We ran PBEsol ΔSCF on r2SCAN+rVV10 geometries on a C atom (in C2H5S; bonded to 3 H and C) of the adsorbed product of the step OH* + EtSH → SEt* + H2O on amorphous SiO2 with 4.1 OH per nm² (coverage 0.69 per nm²) (remark: its lab check passed, but had no case like this; one small patch, and a learned potential made the glass; the surface is metastable, as it has a lower form; the product may have lower forms) and found that its EB(C 1s) (adsorbate-free surface E_vac = 0, calibrated to one experimental line) is 290.35 eV.

When a C atom (bonded to 3 H and C) of intact adsorbed Si(nPr)(OMe)3 on clean Cu(111) surface (adsorbate coverage of 0.67 per nm²) is calculated with r2SCAN ΔSCF on r2SCAN+rVV10 geometries (remark: its lab check passed, but had no case like this; the hole is probably overscreened in this small cell), the C 1s core-level binding energy (CLBE, Fermi-level reference, aligned to one measured peak) is 285.06 eV.

When a C atom (bonded to 3 H and C; one of 2 alike) of intact adsorbed Ru(EtCp)2 on bare monoclinic-phase HfO2 (-111) substrate (adsorbate coverage of 0.76 per nm²) is calculated with r2SCAN ΔSCF on r2SCAN+rVV10 geometries (remark: its lab check passed, but had no case like this), the EB(C 1s) (adsorbate-free surface E_vac = 0, calibrated to one experimental line) is 290.32 eV.

We ran r2SCAN ΔSCF on r2SCAN+rVV10 geometries on a C atom (in C2H5; bonded to 3 H and C) of reacted ZnEt2 (split into C2H5Zn (on Rh) and C2H5 (on Rh)) on clean Rh(111) surface (adsorbate coverage of 1.01 per nm²) (remark: its lab check passed, but had no case like this; other products may be lower) and found that its C 1s core-level binding energy (CLBE, Fermi-level reference, aligned to one measured peak) is 284.13 eV.

We ran r2SCAN ΔSCF on r2SCAN+rVV10 geometries on a C atom (bonded to H, O and C, and to 2 Mo of the surface) of intact adsorbed butanal on Mo(110), with half a layer of O in threefold hollows (2×1) (coverage 0.89 per nm²) (remark: its lab check passed, but had no case like this) and found that its C 1s core-level binding energy (CLBE, Fermi-level reference, aligned to one measured peak) is 284.83 eV.

We ran r2SCAN ΔSCF on r2SCAN+rVV10 geometries on a C atom (in C5MoO5; bonded to O and Mo; one of 5 alike) of reacted Mo(CO)6 (split into C5MoO5 (on Co and Si) and CO (on Co)) on bare CoSi2(111), ending in a Si-Co-Si trilayer (coverage 0.91 per nm²) (remark: its lab check passed, but had no case like this; other products may be lower) and found that its C 1s core-level binding energy (CLBE, Fermi-level reference, aligned to one measured peak) is 286.03 eV.

When a C atom (bonded to O, and to Ti of the surface) of intact adsorbed CO on bare, unpassivated (100) TiN (adsorbate coverage of 0.86 per nm²) is calculated with RPBE ΔSCF on r2SCAN+rVV10 geometries (remark: its lab check passed, but had no case like this), the C 1s core-level binding energy (CLBE, Fermi-level reference, aligned to one measured peak) is 285.51 eV.

When a C atom (in C3H9Si; bonded to 3 H and Si; one of 3 alike) of the adsorbed product of the step Si-H* + SiMe3(NMe2) → Si-SiMe3* + HNMe2 on Si(111) with a full monolayer of H, one bound to each top Si atom (adsorbate coverage of 0.87 per nm²) is calculated with r2SCAN ΔSCF on r2SCAN+rVV10 geometries (remark: its lab check passed, but had no case like this; the product may have lower forms), the EB(C 1s) (adsorbate-free surface E_vac = 0, calibrated to one experimental line) is 288.73 eV.

When a C atom (bonded to 3 C) of gaseous ethylbenzene (PhEt) (free molecule) is calculated with PBEsol ΔSCF on r2SCAN+rVV10 geometries, the C 1s photoelectron peak position on a vacuum-referenced binding-energy scale calibrated with one experimental line is 290.33 eV and the ΔBE(C 1s) vs. gas-phase CH4 (reference C bonded to 4 H) is -0.51 eV.

When a C atom (in C14H17Ru; bonded to H, 2 C and Ru; one of 4 alike) of reacted Ru(EtCp)2 (split into C14H17Ru (on Al and Ru) and H (on Ru)) on bare RuAl(110) (coverage 1.00 per nm²) is calculated with r2SCAN ΔSCF on r2SCAN+rVV10 geometries (remark: its lab check passed, but had no case like this; other products may be lower), the C 1s core-level binding energy (CLBE, Fermi-level reference, aligned to one measured peak) is 284.05 eV.

We ran RPBE ΔSCF on r2SCAN+rVV10 geometries on a C atom (in C2H5Zn; bonded to 2 H, C and Zn) of reacted ZnEt2 (split into C2H5Zn (on W) and C2H5 (on W)) on clean W(110) surface (adsorbate coverage of 0.88 per nm²) (remark: its lab check passed, but had no case like this; other products may be lower) and found that its C 1s core-level binding energy (CLBE, Fermi-level reference, aligned to one measured peak) is 283.25 eV.

We ran PBEsol ΔSCF on r2SCAN+rVV10 geometries on a C atom (bonded to 3 H and N; C-N 1.48 Å; one of 7 alike) of intact adsorbed Hf(NMe2)4 on amorphous Si3N4 (NH2: 4.3 nm⁻², NH: 4.3 nm⁻²) (adsorbate coverage of 0.86 per nm²) (remark: its lab check passed, but had no case like this; one small patch, and a learned potential made the glass; the surface is metastable, as it has a lower form; a bond of the surface opens) and found that its EB(C 1s) (adsorbate-free surface E_vac = 0, calibrated to one experimental line) is 289.75 eV.

We ran PBEsol ΔSCF on r2SCAN+rVV10 geometries on a C atom (in C2H6N; bonded to 3 H and N; one of 2 alike) of reacted Ti(NMe2)4 (split into C6H18N3Ti (on O and Zn) and C2H6N (on Ga)) on clean a-InGaZnO4 slab (adsorbate coverage of 0.86 per nm²) (remark: its lab check passed, but had no case like this; one small patch, and a learned potential made the glass; other products may be lower) and found that its EB(C 1s) (adsorbate-free surface E_vac = 0, calibrated to one experimental line) is 290.94 eV.

When a C atom (in C4O4W; bonded to O and W; one of 3 alike) of reacted W(CO)6 (split into C4O4W (on Ir) and 2 × CO (on Ir)) on bare Ir(111) (coverage 0.98 per nm²) is calculated with r2SCAN ΔSCF on r2SCAN+rVV10 geometries (remark: its lab check passed, but had no case like this; other products may be lower), the C 1s core-level binding energy (CLBE, Fermi-level reference, aligned to one measured peak) is 285.45 eV.

We ran HSE06 ΔSCF on r2SCAN+rVV10 geometries on a C atom (bonded to 2 C and F; one of 2 alike) of gaseous hexafluorobutadiene (C4F6) (free molecule) and found that its C 1s photoelectron peak position on a vacuum-referenced binding-energy scale calibrated with one experimental line is 294.33 eV and its ΔBE(C 1s) vs. gas-phase CH4 (reference C bonded to 4 H) is 3.49 eV.

When a C atom (bonded to H and 2 C) of intact adsorbed acetylacetone (enol) on bare monoclinic-phase ZrO2 (-111) substrate (adsorbate coverage of 0.75 per nm²) is calculated with PBEsol ΔSCF on r2SCAN+rVV10 geometries (remark: its lab check passed, but had no case like this; at best metastable, as a reacted form is lower), the EB(C 1s) (adsorbate-free surface E_vac = 0, calibrated to one experimental line) is 288.79 eV.

When a C atom (bonded to O and 2 C, and to Si of the surface) of intact adsorbed hexafluoroacetylacetone (enol) on clean (010)-oriented NiSi surface (Pnma convention, b shorter than a and c) (adsorbate coverage of 0.89 per nm²) is calculated with PBEsol ΔSCF on r2SCAN+rVV10 geometries (remark: its lab check passed, but had no case like this; the thin slab distorts; the surface is metastable, as it has a lower form), the C 1s core-level binding energy (CLBE, Fermi-level reference, aligned to one measured peak) is 286.58 eV.

We ran r2SCAN ΔSCF on r2SCAN+rVV10 geometries on a C atom (bonded to H and 2 C; one of 2 alike) of gaseous cyclohexene (free molecule) and found that its C 1s photoelectron peak position on a vacuum-referenced binding-energy scale calibrated with one experimental line is 289.99 eV, its ΔBE(C 1s) vs. gas-phase CH4 (reference C bonded to 4 H) is -0.85 eV, its initial-state component of the C 1s binding energy shift with respect to C coordinated by 4 H atoms in gaseous CH4 is 0.33 eV and its core-hole screening part of the C 1s CLS relative to C coordinated to 4 H in an isolated CH4 molecule is -1.18 eV.

When a surface C atom (bonded to 4 C; 1.8 Å below the surface's top heavy atom; one of 8 alike) of diamond(100)-(2×1), with one H on each dimer atom is calculated with HSE06 ΔSCF on r2SCAN+rVV10 geometries, the C 1s photoelectron peak position on a vacuum-referenced binding-energy scale calibrated with one experimental line is 288.03 eV.

When a C atom (in C2H6Ga; bonded to 3 H and Ga; one of 2 alike) of reacted GaMe3 (split into C2H6Ga (on As) and CH3 (on Ga)) on bare GaAs(110) (coverage 0.74 per nm²) is calculated with r2SCAN ΔSCF on r2SCAN+rVV10 geometries (remark: its lab check passed, but had no case like this; other products may be lower), the EB(C 1s) (adsorbate-free surface E_vac = 0, calibrated to one experimental line) is 288.79 eV.

When a C atom (bonded to 3 H and C; one of 4 alike) of gaseous tetraethoxysilane (Si(OEt)4) (isolated molecule) is calculated with RPBE ΔSCF on r2SCAN+rVV10 geometries, the C 1s photoelectron peak position on a vacuum-referenced binding-energy scale calibrated with one experimental line is 290.38 eV and the ΔBE(C 1s) vs. gas-phase CH4 (reference C bonded to 4 H) is -0.46 eV.

We ran PBEsol ΔSCF on r2SCAN+rVV10 geometries on a C atom (bonded to 2 H and C, and to Al of the surface) of intact adsorbed C2H4 on bare, unpassivated (10-10) AlN (adsorbate coverage of 1.08 per nm²) (remark: its lab check passed, but had no case like this) and found that its EB(C 1s) (adsorbate-free surface E_vac = 0, calibrated to one experimental line) is 288.06 eV.

When a C atom (in C9H9O3Ru; bonded to O and Ru; one of 3 alike) of the adsorbed product of the step Ru(dmbd)(CO)3 → C9H9O3Ru* + H* (Ru(dmbd)(CO)3 dissociates at a C-H bond of one of the diene's methyls; dmbd = 2,3-dimethylbutadiene) on bare Ru(0001) (coverage 0.99 per nm²) is calculated with RPBE ΔSCF on r2SCAN+rVV10 geometries (remark: its lab check passed, but had no case like this; the product may have lower forms; a charge-transfer final state, so the main line may lie higher), the C 1s core-level binding energy (CLBE, Fermi-level reference, aligned to one measured peak) is 286.50 eV.

When a C atom (bonded to 3 H and N; one of 4 alike) of intact adsorbed SiMe2(NMe2)2 on clean Co(0001) surface (adsorbate coverage of 1.19 per nm²) is calculated with r2SCAN ΔSCF on r2SCAN+rVV10 geometries (remark: its lab check passed, but had no case like this; the hole is probably overscreened in this small cell), the C 1s core-level binding energy (CLBE, Fermi-level reference, aligned to one measured peak) is 285.83 eV.